Computed values

[r2SCAN] KRe₇O₁₇(PO₄)₂ (space group #8): largest sphere-integrated spin magnetic moment = 0.19 μB
[r2SCAN with spin–orbit coupling] Rh2NiAl (space group P4/mmm): μ_orb of Ni (spins ∥ c) = 0.063 μB, Ni orbital magnetic moment (spin quantization axis along a) = 0.079 μB
[r2SCAN] La5CoAu2N (space group Cmc21): cell volume per atom = 27 Å^3/atom
[r2SCAN] MgTiZn₂ (space group #123): net spin moment = 0.2 μB/atom
[r2SCAN] Hf2AgAu (space group Pmma): bulk resistivity times mean free path along the axis where the product is largest = 25.5 ×10⁻¹⁶ Ω m²
[r2SCAN+rVV10] KOsH₂Br₈ (space group #2): magnitude of the spin contribution to the osmium magnetic moment in the presence of SOC = 1.58 μB
[r2SCAN] Na2ZnSi3O8 (space group P21): occupation n_3d per Zn atom = 9.9, Zn 3d-band center vs. VBM (occupied states) = -3.49 eV, occupation n_3p per Si atom = 0.9, Si 3p-band center vs. VBM (occupied states) = -4.63 eV, occupation n_2p per O atom = 5.2, O 2p-band center vs. VBM (occupied states) = -2.76 eV
[r2SCAN] BaMn₂Ga₉ (space group #191): absorptive part ε2 of the interband dielectric function averaged from 800 to 2500 nm = 42
[r2SCAN+rVV10] Cd₂SbCl (space group #122): electron DOS mass mde = 0.11 mₑ, effective density of states in the conduction band at 300 K = 9.6e+17 cm⁻³, ΔE to next CB = 2.09 eV, valence-band hole effective mass = 1.5 mₑ, hole density-of-states effective mass = 4.8 mₑ, effective density of states at the valence band edge at 300 K = 2.6e+20 cm⁻³
[r2SCAN+U] Ni₂FeV₃(PO₄)₆ (space group #1): avg. Bader charge (Ni) = 1.46 e, avg. Bader charge (Fe) = 2.07 e, avg. Bader charge (V) = 2.24 e, avg. Bader charge (P) = 3.90 e, avg. Bader charge (O) = -1.46 e
[r2SCAN] La2Pt4AgSi3 (space group P-4m2): plasma energy = 4.30 eV, RMS Fermi velocity = 5.93 ×10⁵ m/s, λ × ρ0 = 16.4 ×10⁻¹⁶ Ω m², minimum plasma frequency = 2.93 eV, highest plasma frequency ωp in any direction = 4.84 eV, resistivity scaling figure of merit ρλ for the best axis = 12.8 ×10⁻¹⁶ Ω m²
[r2SCAN] RuIrF6 (space group P312): ab-plane hole mass = 6.5 mₑ, hole effective mass along the c axis = 7.7 mₑ
[r2SCAN+rVV10 shifted to the HSE06 gap] PbSn₂Se₂S (space group #42): theoretical absorption threshold measured from the band-gap energy = 0.01 eV, energy at which direct absorption first reaches 10 per micrometre = 0.89 eV, α_direct at λ = 589 nm = 58 per μm, ideal solar cell efficiency for a 0.5 μm thick absorber with direct absorption only = 4.0 %
[r2SCAN+rVV10] CsAgBr2 (space group Cmcm): bulk modulus B = 22 GPa
[r2SCAN] AuSc₂NpO₈ (space group #12): nearest-neighbour Np–O distance = 1.85 Å, nearest-neighbour Au–O distance = 1.98 Å, nearest-neighbour Sc–O distance = 2.06 Å
[r2SCAN+rVV10] LiPuBr₄ (space group #10): magnitude of the spin contribution to the plutonium magnetic moment in the presence of SOC = 4.60 μB